Calculated properties

At the r2SCAN+rVV10 level, Sc2CrN3 (I4/mmm) (remark: not the ground state) shows a D(E) averaged from about 0.2 eV below to about 0.2 eV above EF of 0.064 states/eV per atom, a spin polarization near the Fermi level of 73.50 % and a largest atomic spin magnetic moment of 2.813 μ_B.
According to HISS+SOC, YInSc2Te2 (P4mm) (+0.8% (001) biaxial strain) has a D(E) averaged from about 0.2 eV below to about 0.2 eV above EF of 0.534 states/eV per atom, an energy relative to the unstrained structure of 0.753 meV atom⁻¹ and an avg. in-plane stress (+ = tension) of 0.709 GPa.
According to PBEsol, GaGeBi (R-3m) has a D(E) averaged from about 0.2 eV below to about 0.2 eV above EF of 0.185 states/eV per atom, a GH of 20.85 GPa, an E_Hill of 54.50 GPa, an elastic stiffness constant C11 of 73.34 GPa, an elastic stiffness constant C12 of 34.90 GPa and an elastic stiffness constant C13 of 29.36 GPa.
According to LAK, NiAs-type NbS (+3% (10-10) biaxial strain) has a D(E) averaged from about 0.2 eV below to about 0.2 eV above EF of 0.717 states/eV per atom, an average Fermi velocity of 5.085 10⁵ m/s, an energy relative to the unstrained structure of 22.52 meV atom⁻¹ and an avg. in-plane stress (+ = tension) of 7.349 GPa.
According to HSEsol, LaNi2As2 (I4/mmm) (+1.5% biaxial strain in the (001) plane) has a D(E) averaged from about 0.2 eV below to about 0.2 eV above EF of 0.299 states/eV per atom, an energy relative to the unstrained structure of 4.988 meV atom⁻¹ and an avg. in-plane stress (+ = tension) of 3.322 GPa.
At the MS-PBEl level, ordered InAs0.25Sb0.75 (R3m) (constrained to the In4PSb3 lattice) shows a D(E) averaged from about 0.2 eV below to about 0.2 eV above EF of 0.037 states/eV per atom.
At the PBEsol+SOC level, YCu3P2 (P-3m1) shows a D(E) averaged from about 0.2 eV below to about 0.2 eV above EF of 0.088 states/eV per atom.
According to LDA, Co2NiGe3 (C2/m) has a D(E) averaged from about 0.2 eV below to about 0.2 eV above EF of 0.610 states/eV per atom.
At the HSE03 level, MgHfAg4 (Cmmm) (at 3 GPa) shows a D(E) averaged from about 0.2 eV below to about 0.2 eV above EF of 0.345 states/eV per atom.
At the HISS level, LaTi2Si4 (I4/mmm) shows a D(E) averaged from about 0.2 eV below to about 0.2 eV above EF of 0.294 states/eV per atom.
At the LDA level, CSi5 (I-4m2) shows a D(E) averaged from about 0.2 eV below to about 0.2 eV above EF of 0.054 states/eV per atom.
At the MS-B86bl level, ordered Zr2PSe1.5S0.5 (Pm) (-0.75% axial strain in the [100] direction) (remark: doubtful) shows a D(E) averaged from about 0.2 eV below to about 0.2 eV above EF of 0.336 states/eV per atom.
According to HSE06, PtAu2 (C2/m) (+2.4% axial strain in the [100] direction) has a D(E) averaged from about 0.2 eV below to about 0.2 eV above EF of 0.338 states/eV per atom and a σ_uniaxial (tensile > 0) of 1.364 GPa.
At the PBEsol level, B2Al3P3Sb2 (R3m) shows a D(E) averaged from about 0.2 eV below to about 0.2 eV above EF of 0.145 states/eV per atom.
According to PBEsol, TiIrGe (P63/mmc) (remark: doubtful) has a D(E) averaged from about 0.2 eV below to about 0.2 eV above EF of 0.596 states/eV per atom.
At the HSE06 level, NiSi (Pmmn) (+3.38% shear strain between [001] and [010]) shows a D(E) averaged from about 0.2 eV below to about 0.2 eV above EF of 0.204 states/eV per atom, an average Fermi velocity of 7.455 10⁵ m/s, an energy relative to the unstrained structure of 5.478 meV atom⁻¹ and a shear stress σs of 4.621 GPa.
At the BLYP level, Co2AlGe2 (P-3m1) shows a D(E) averaged from about 0.2 eV below to about 0.2 eV above EF of 0.388 states/eV per atom.
According to HISS, Co4CuAgAl2 (Cmmm) (+1.5% (001) biaxial strain) (remark: doubtful: the run may have ended in a false, metastable or unconverged electronic or spin state) has a D(E) averaged from about 0.2 eV below to about 0.2 eV above EF of 0.279 states/eV per atom, a spin polarization near the Fermi level of -6.39 %, a largest atomic spin magnetic moment of 1.877 μ_B, an energy relative to the unstrained structure of 161.1 meV atom⁻¹ and an avg. in-plane stress (+ = tension) of 1.040 GPa.
According to PBEsol, LiSnAs (P6_3mc) has a D(E) averaged from about 0.2 eV below to about 0.2 eV above EF of 0.282 states/eV per atom, an elastic stiffness constant C11 of 71.90 GPa, an elastic stiffness constant C12 of 79.21 GPa, an elastic stiffness constant C13 of 6.18 GPa, an elastic stiffness constant C33 of 51.15 GPa and an elastic stiffness constant C44 of 5.97 GPa.
At the HSE06 level, Sc3VRu4 (P4/mmm) shows a D(E) averaged from about 0.2 eV below to about 0.2 eV above EF of 0.325 states/eV per atom, a GH of 91.56 GPa, an E_Hill of 235.4 GPa, an elastic stiffness constant C11 of 374.2 GPa, an elastic stiffness constant C12 of 90.89 GPa and an elastic stiffness constant C13 of 95.13 GPa.
According to BEEF-vdW, ordered TiS1.5Te0.5 (P3m1) has a D(E) averaged from about 0.2 eV below to about 0.2 eV above EF of 0.440 states/eV per atom.
At the r2SCAN+SOC level, ordered Al0.5Ga0.5 (P-6m2) (constrained to the MgGa lattice) shows a D(E) averaged from about 0.2 eV below to about 0.2 eV above EF of 0.414 states/eV per atom and an average Fermi velocity of 15.27 10⁵ m/s.
At the r2SCAN+rVV10 level, CrNi5 (Cmmm) shows a D(E) averaged from about 0.2 eV below to about 0.2 eV above EF of 1.028 states/eV per atom, a spin polarization near the Fermi level of 5.32 % and a largest atomic spin magnetic moment of 2.431 μ_B.
According to LDA, NbNi (P4/mmm) has a D(E) averaged from about 0.2 eV below to about 0.2 eV above EF of 0.864 states/eV per atom, an average Fermi velocity of 4.659 10⁵ m/s, a GH of 52.92 GPa, an E_Hill of 147.2 GPa, an elastic stiffness constant C11 of 343.3 GPa and an elastic stiffness constant C12 of 149.5 GPa. In the lab, NbNi (amorphous) shows a Young's modulus of 130 GPa.
At the r2SCAN+SOC level, L1₂-ordered Pt3Ag shows a D(E) averaged from about 0.2 eV below to about 0.2 eV above EF of 0.933 states/eV per atom.
At the PBEsol level, CSi3 (P-3m1) shows a D(E) averaged from about 0.2 eV below to about 0.2 eV above EF of 0.211 states/eV per atom, a GH of 63.64 GPa, an E_Hill of 160.1 GPa, an elastic stiffness constant C11 of 157.4 GPa, an elastic stiffness constant C12 of 47.09 GPa and an elastic stiffness constant C13 of 86.97 GPa.
According to vdW-DF-cx, phi-AgIn2 (I4/mcm) has a D(E) averaged from about 0.2 eV below to about 0.2 eV above EF of 0.395 states/eV per atom.
According to r2SCAN, LuRu2RhB2 (Cmmm) has a D(E) averaged from about 0.2 eV below to about 0.2 eV above EF of 0.493 states/eV per atom, a free-carrier plasma energy averaged over all directions of 4.272 eV and a ρ × λ (directional average) of 12.86 10⁻¹⁶ Ω m².
At the r2SCAN+D3(BJ) level, Al2B (P-3m1) shows a D(E) averaged from about 0.2 eV below to about 0.2 eV above EF of 0.391 states/eV per atom and an average Fermi velocity of 9.305 10⁵ m/s.
At the BEEF-vdW level, B3N2As (P3m1) shows a D(E) averaged from about 0.2 eV below to about 0.2 eV above EF of 0.083 states/eV per atom.
At the LDA level, L11 PtPd shows a D(E) averaged from about 0.2 eV below to about 0.2 eV above EF of 1.821 states/eV per atom and an average Fermi velocity of 3.630 10⁵ m/s.
At the PBEsol level, Sc3Ag2Al (P-3m1) shows a D(E) averaged from about 0.2 eV below to about 0.2 eV above EF of 0.806 states/eV per atom, a GH of 33.87 GPa, an E_Hill of 90.13 GPa, an elastic stiffness constant C11 of 142.2 GPa, an elastic stiffness constant C12 of 74.14 GPa and an elastic stiffness constant C13 of 50.71 GPa.